Compound & Symmetry & Theory & Remark & net magnetic moment μ [μB/atom] \\
\hline
Zr2AgB3 & P-3m1 & DFT-r2SCAN & - & 0.00 \\
Ti6S & Cmcm & DFT-r2SCAN & - & 0.00 \\
AlVO3 & P-1 & r2SCAN+U & - & 0.00 \\
Zn3PtO5 & C2/m & DFT-r2SCAN & - & 0.00 \\
Ba3Mn2As2Te2 & I4/mmm & r2SCAN+rVV10 & - & 0.00 \\
Mn3Pd5 & Cmmm & DFT-r2SCAN & - & 0.53 \\
K2TiO3 & Cmcm & r2SCAN+rVV10 & - & 0.00 \\
ScTiSbO6 & Pna21 & r2SCAN+rVV10 & - & 0.00 \\
Ga7Al4As11 & Imm2 & DFT-r2SCAN & - & 0.00 \\
PdTeO4 & P2/m & r2SCAN+rVV10 & - & 0.00 \\
tetraiodosilane & Pbcn & DFT-r2SCAN & - & 0.00 \\
IrTaO5 & P2/c & r2SCAN+rVV10 & - & 0.00 \\
MnNiRhAl2 & I4mm & DFT-r2SCAN & the magnetic order is undecided & 0.79 \\
AuScGeO5 & Cm & DFT-r2SCAN & - & 0.00 \\
SrMo2O6 & P4/mmm & DFT-r2SCAN & - & 0.00 \\
Y2Mg3P4 & R-3m & r2SCAN+rVV10 & - & 0.00 \\